Calculated properties

Ru(0001) with one fcc-bound H atom per top-layer Ru atom, N atom (in a molecule with no bond to the surface; bonded to 2 C and Si) of intact adsorbed SiMe3(NEt2), adsorbed at an areal density of 0.99/nm² / r2SCAN+rVV10 (remark: at best metastable, as a reacted form is lower) / shortest bond length N-C: 1.44 Å / longest bond length N-C: 1.46 Å / bond length N-Si: 1.74 Å / height above the adsorbate-free surface's top heavy atom: 4.6 Å
ZrO2(-111) (monoclinic, hydroxylated, bridging OH at 4.5 nm⁻²), N atom (bonded to 2 C and Hf, and to Zr of the surface; one of 2 alike) of intact adsorbed Hf(NEtMe)4, adsorbed at an areal density of 0.75/nm² / r2SCAN+rVV10 (remark: at best metastable, as a reacted form is lower; a bond of the surface opens) / shortest bond length N-C: 1.48 Å / longest bond length N-C: 1.49 Å / bond length N-Hf: 2.36 Å / bond length N-Zr (to the surface): 2.41 Å / height above the adsorbate-free surface's top heavy atom: 1.3 Å